DFT results

RPBE run on interfacial S in the Ir(111)/SiO₂(0001) coincidence interface (crystalline SiO₂, α-quartz structure, O-terminated), one impurity atom per 0.83 nm², near-coincidence match of 13:4 surface cells, in-plane rotation 13.9°, misfit accommodated by straining SiO₂ -0.4% and -0.4% (remark: the same calculation in r2SCAN missed its lab check; an idealized interface, with no sites tried inside the SiO2; the partner has distorted; the fracture surfaces are metastable; the bare oxygen-rich face may have a lower form) finished: solute-induced change in the work of separation per solute atom in the Rice-Wang model, solute on the Ir side after fracture (negative = embrittling) = -2.12 eV